## c-Si, Zn_{Si}, neutral charge state, spin magnetic moment 2 μ_B
hybrid DFT (HSE06) results
remark: rough, as its electronic state depends on the k-points
on-site force constant of Zn (softest direction): 4.8 eV/Å²
on-site force constant of Zn (intermediate direction): 4.8 eV/Å²
on-site force constant of Zn (stiffest direction): 9.7 eV/Å²

## zinc-blende ZnSe in #216
hybrid DFT (HSE06) results
on-site force constant of Zn (in any direction): 6.1 eV/Å²

## zinc-blende GaAs, Zn_{Ga}, charge state -1
hybrid DFT (HSE06) results
on-site force constant of Zn (in any direction): 7.2 eV/Å²

## 3C-SiC, Zn_{i}, charge state +2
DFT (r2SCAN) results
on-site force constant of Zn (in any direction): 21.0 eV/Å²

## β-Ga2O3, Zn_{Ga}, tetrahedrally coordinated Ga site, charge state -1
hybrid DFT (HSE06) results
on-site force constant of Zn (softest direction): 10.9 eV/Å²
on-site force constant of Zn (intermediate direction): 14.2 eV/Å²
on-site force constant of Zn (stiffest direction): 16.0 eV/Å²

## alpha-BeO, Zn_{Be}, zero net charge
DFT (PBEsol) results
on-site force constant of Zn (softest direction): 17.9 eV/Å²
on-site force constant of Zn (intermediate direction): 18.6 eV/Å²
on-site force constant of Zn (stiffest direction): 18.6 eV/Å²